Simulation summary

Q: What does HSE06 give for polar orthorhombic (Pca21) HfO2 with Y on 12.5% of the cation sites and Nb on 12.5% of the cation sites (stress-free, one quasi-random Hf24Y4Nb4O64 cell, single domain, axis 1 the long one and 3 along the polarization as counted from fluorite) (remark: not checked against measurements)?
A: The e33 is -1.66 C/m², the e31 is -2.75 C/m², the e32 is -1.83 C/m², the e15 is -0.46 C/m² and the e24 is 0.64 C/m².

Q: What does LDA give for Lu-doped wurtzite AlN with Lu on 8.33% of cation sites ((0001) film at -2% biaxial strain, one quasi-random Al44Lu4N48 cell, single domain) (remark: not checked against measurements)?
A: The e33 is 1.39 C/m², the e31 is -0.77 C/m², the e15 is -0.50 C/m² and the effective piezoelectric stress coefficient e31,f of a clamped film is -1.25 C/m².

Q: What does r2SCAN give for polar orthorhombic (Pca21) HfO2 with Ti on 6.25% of the cation sites ((111) film at 0% biaxial strain, one quasi-random Hf30Ti2O64 cell, single domain, axis 1 the long one and 3 along the polarization as counted from fluorite) (remark: not checked against measurements)?
A: The e33 is -1.64 C/m², the e31 is -2.78 C/m², the e32 is -1.93 C/m², the e15 is -0.51 C/m² and the e24 is 0.58 C/m².

Task: estimate the LDA result for Sc-doped wurtzite GaN with Sc on 50% of cation sites (stress-free, one quasi-random Ga24Sc24N48 cell, single domain) (remark: not checked against measurements).
Answer: e33 3.07 C/m², e31 -0.67 C/m², e15 -0.21 C/m² and effective piezoelectric stress coefficient e31,f of a clamped film -3.70 C/m²